Relaxed structures from a DFT study of the gas-phase protolysis Ta(CH3O)3F2 + CH3OH → Ta(CH3O)4F + HF

They can include metastable forms and fragments. Learned potentials proposed many of the starting structures.

A free molecule (4 C, 1 F, 12 H, 4 O and 1 Ta atoms, singlet), relaxed in ωB97X-D3(BJ):
22
pbc="F F F"
Ta 0.053 0.104 -0.172
C 2.503 1.479 1.102
H 3.411 0.907 1.352
H 2.805 2.479 0.748
H 1.882 1.588 2.006
O 1.791 0.812 0.084
C -0.771 -2.271 1.625
H -0.03 -3.037 1.909
H -0.855 -1.53 2.436
H -1.747 -2.765 1.484
O -0.375 -1.656 0.42
C 0.496 -1.564 -2.864
H 0.224 -2.54 -2.425
H -0.177 -1.354 -3.713
H 1.531 -1.619 -3.241
O 0.386 -0.559 -1.901
C -2.195 2.214 -0.074
H -2.063 2.201 1.02
H -3.235 1.943 -0.317
H -2 3.231 -0.451
O -1.313 1.304 -0.694
F -0.32 0.633 1.665

The reactants' complex (4 C, 2 F, 13 H, 4 O and 1 Ta atoms, singlet), relaxed in ωB97X-D3(BJ):
24
pbc="F F F"
Ta 0.065 -0.607 0.033
C 0.371 -3.016 1.922
H 0.273 -2.81 3.001
H 1.44 -3.023 1.651
H -0.063 -4.006 1.709
O -0.321 -2.033 1.188
C -0.275 2.083 1.504
H -1.329 2.07 1.179
H -0.234 2.276 2.589
H 0.243 2.91 0.986
O 0.342 0.855 1.219
C -2.719 -0.052 -1.29
H -3.645 -0.465 -0.855
H -2.929 0.969 -1.654
H -2.416 -0.682 -2.143
O -1.709 -0.022 -0.319
F -0.04 -1.469 -1.714
F 1.941 -1.062 0.011
C 2.102 1.57 -1.34
H 2.068 2.065 -0.363
H 2.915 0.831 -1.337
H 2.249 2.316 -2.135
O 0.831 0.921 -1.518
H 0.841 0.38 -2.321
